Simulation summary

PBE+D3(BJ) run on InSb, point defect V_{In}^{0}, 32-atom supercell, In-rich conditions (remark: doubtful: it includes the strain energy of another functional's geometry) finished: E_form = 2.66 eV
PBEsol run on tetragonal LaOF, point defect V_{F}^{0}, 24-atom supercell, elemental reference states finished: E_form = 6.44 eV
PBE run on In2GaSb3 (P3m1, #156), point defect V_{Sb}^{0} (next to 4 In), 24-atom supercell, elemental reference states finished: E_form = 1.98 eV
PBEsol run on YRu3B2 (P6/mmm, #191), point defect V_{B}^{0}, 36-atom supercell, elemental reference states finished: E_form = 2.42 eV
PBE run on chalcopyrite ZnSiAs2, point defect Li_{i}^{0}, 32-atom supercell, elemental reference states (remark: doubtful: it includes the strain energy of another functional's geometry) finished: E_form = 0.68 eV
r²SCAN run on L12 AuCu3 (Pm-3m), neutral Au-on-Cu antisite, 32-atom cell, Cu-rich (remark: doubtful: it includes the strain energy of another functional's geometry) finished: E_form = 0.55 eV
PBEsol run on ordered Sn0.5Ge0.5Si2N4 (Pm, #6), point defect Ge_{Si}^{0} (site 3 of 4), 28-atom supercell, elemental reference states finished: E_form = 2.23 eV
BLYP run on chalcopyrite MgSiAs2 (I-42d, #122), point defect V_{Mg}^{0}, 32-atom supercell, elemental reference states (remark: doubtful: it includes the strain energy of another functional's geometry) finished: E_form = 2.84 eV
r²SCAN+rVV10 run on ordered Ge1.5Si1.5N4 (P-6, #174), point defect V_{N}^{0} (next to 3 Si), 28-atom supercell, elemental reference states (remark: doubtful: it includes the strain energy of another functional's geometry) finished: E_form = 6.30 eV
PBE run on CsRbSnI6 (F-43m, #216), point defect V_{Rb}^{0}, 36-atom supercell, elemental reference states (remark: doubtful: it includes the strain energy of another functional's geometry) finished: E_form = 4.04 eV
r²SCAN run on ordered Ge0.8Si0.2 (I-4m2, #119), point defect V_{Ge}^{0} (site 1 of 5), 50-atom supercell, Si-rich conditions finished: E_form = 4.02 eV
PBE run on GaAl2N3 (Cm, #8), point defect V_{Ga}^{0} (site 2 of 2), 24-atom supercell, elemental reference states finished: E_form = 7.05 eV
PBEsol run on Cd2SeTe (R3m), neutral Cd-on-Te antisite, 28-atom cell, from the pure elements (remark: doubtful) finished: E_form = 2.79 eV
PBEsol run on Be4NiSi (F-43m, #216), point defect V_{Ni}^{0}, 24-atom supercell, elemental reference states finished: E_form = 2.35 eV
PBE run on ordered Ga0.5Al0.5P0.5Sb0.5 (R3m, #160), point defect V_{P}^{0}, 28-atom supercell, elemental reference states finished: E_form = 2.50 eV
PBEsol run on InSbSe3, neutral In vacancy in a sheet, 35-atom cell, from the pure elements finished: E_form = 3.62 eV
PBE run on ordered In0.6Ga0.4As0.6Sb0.4 (Cm, #8), point defect V_{Sb}^{0} (next to 4 In), 30-atom supercell, elemental reference states finished: E_form = 1.36 eV
PET-OMAD-S (machine-learned potential) run on ordered W0.5Mo0.5Te2 (P21/m, #11), point defect H_{i}^{0}, 24-atom supercell, elemental reference states (remark: doubtful: it includes the strain energy of another functional's geometry) finished: E_form = 0.34 eV
r²SCAN run on CdAl2SnO6 (P-3m1, #164), point defect Li_{i}^{0}, 30-atom supercell, elemental reference states (remark: doubtful: it includes the strain energy of another functional's geometry) finished: E_form = -2.20 eV
PBEsol run on WMoSi4 (Cmme), neutral W vacancy, 36-atom cell, from the pure elements finished: E_form = 3.41 eV
PBEsol run on La2PdCuSb4 (P-4m2, #115), point defect La_{Pd}^{0}, 32-atom supercell, elemental reference states finished: E_form = 1.36 eV
PET-OMat-S (machine-learned potential) run on ordered Si0.5Ge0.5 (P3m1, #156), point defect Si_{Ge}^{0} (next to 3 Ge and 1 Si), 32-atom supercell, Ge-rich conditions finished: E_form = -0.07 eV
r²SCAN+D3(BJ) run on Mo4S3Se4Te (Pm), neutral Se vacancy (site 1 of 4), 24-atom cell, from the pure elements finished: E_form = 2.93 eV
r²SCAN run on TeSe (C2), neutral O interstitial, 36-atom cell, Se-rich (remark: doubtful: it includes the strain energy of another functional's geometry) finished: E_form = -0.53 eV
r²SCAN+rVV10 run on orthorhombic PdSe2 (Pbca, #61), point defect Se_{Pd}^{0}, 24-atom supercell, Se-rich conditions (remark: doubtful: it includes the strain energy of another functional's geometry) finished: E_form = 1.07 eV
r²SCAN+SOC run on LuThAl6 (P-6m2, #187), point defect He_{i}^{0}, 24-atom supercell, elemental reference states (remark: doubtful: it includes the strain energy of another functional's geometry) finished: E_form = 3.12 eV
rev-vdW-DF2 run on NbWS3Te (P3m1, #156), point defect V_{W}^{0}, +0.8% biaxial strain in the (0001) plane of the ordered structure, 24-atom supercell, referenced to the pure elements finished: E_form = 3.05 eV
LDA run on CaCuF4 (I4/mcm, #140), point defect V_{Cu}^{0}, 24-atom supercell, elemental reference states (remark: doubtful: it includes the strain energy of another functional's geometry) finished: E_form = 4.00 eV
SevenNet-0 (machine-learned potential) run on SiSn (Imm2), neutral Si-on-Sn antisite (site 3 of 3), 30-atom cell, Sn-rich finished: E_form = -0.56 eV
r²SCAN run on NaTaN2 (R-3m, #166), point defect V_{Ta}^{0}, 28-atom supercell, elemental reference states finished: E_form = 11.82 eV
vdW-DF-cx run on ordered Hf1.5Zr0.5CN (Pmm2, #25), point defect V_{N}^{0} (next to 6 Hf), 32-atom supercell, elemental reference states (remark: doubtful: it includes the strain energy of another functional's geometry) finished: E_form = 4.30 eV
LDA run on NbWS4 (P-6m2, #187), point defect V_{W}^{0}, 24-atom supercell, elemental reference states (remark: doubtful: it includes the strain energy of another functional's geometry) finished: E_form = 6.51 eV